Computed values

Bis(hexafluoroacetylacetonato)copper adsorbed on a full inhibitor layer of aniline (bound by aniline → C6H6N* + ½ H2; 5.4 per nm²) on clean Cu(111) (1.48 nm² supercell) was studied in rev-vdW-DF2//r2SCAN+rVV10 (remark: not checked against measurements; crowded by its periodic images), where its molecular adsorption energy (negative if bound) equals -0.99 eV. The reaction MoO2(acac)2 → C10H13MoO6* + H* (by C-H scission, on the surface's metal atoms; MoO2(acac)2 = bis(acetylacetonato)dioxomolybdenum) at a full inhibitor layer of butanethiol (bound by BuSH → C4H9S* + ½ H2; 5.6 per nm²) on clean TiN(100) (supercell area 1.78 nm², p_gas = 10 Pa) was studied in transition-state theory on optB88-vdW//r2SCAN+rVV10 (remark: not checked against measurements; from a constrained structure, not a true saddle; its electronic state is in doubt; the reference layer relaxed to a lower form; with estimated vibrations), where its Arrhenius E_a of the reaction from the adsorbed state at 250 °C equals 4.06 eV and its log10 of the first-order rate constant for reaction of the adsorbed species, in s⁻¹, at 250 °C equals -30.1. Within transition-state theory on rev-vdW-DF2//r2SCAN+rVV10, the reaction O-H* + Si(OH)(OtBu)3 → O-Si(OH)(OtBu)2* + tBuOH (Si(OH)(OtBu)3 = tris(tert-butoxy)(hydroxy)silane) at a full inhibitor layer of (dimethylamino)trimethylsilane (bound by SiMe3(NMe2) + H* → SiC3H9* + C2H7N; 0.7 per nm²) on model SiOCH: methylated a-SiO2, 2.8 Si-CH3 nm⁻², 1.4 OH nm⁻² (supercell area 1.45 nm², p_gas = 10 Pa) (remark: not checked against measurements; one patch of a glass that a learned potential made; the slab may have a lower form; with estimated vibrations) is found to have a common logarithm of the net per-site reaction rate in s⁻¹ at 150 °C, competition from other reactions ignored of -18.5, a common logarithm of the net per-site reaction rate in s⁻¹ at 250 °C, competition from other reactions ignored of -15.8 and a common logarithm of the net per-site reaction rate in s⁻¹ at 350 °C, competition from other reactions ignored of -13.9. The reaction O-[C3H9Si]* + GaMe3 → O-GaMe2* + [C3H9Si]Me (GaMe3 = trimethylgallium) at a full inhibitor layer of (dimethylamino)trimethylsilane (bound by SiMe3(NMe2) + H* → SiC3H9* + C2H7N; 2.5 per nm²) on amorphous HfO2 with 6.7 OH per nm² (1.19 nm² cell) was studied in r2SCAN+rVV10 (remark: one patch of a glass that a learned potential made), where its Bader charge of the reacting O atom at the transition state equals -1.45 e, its Bader charge of the reacting Si atom at the transition state equals 2.92 e, its Bader charge of the reacting Ga atom at the transition state equals 1.43 e and its Bader charge of the reacting C atom at the transition state equals -0.64 e.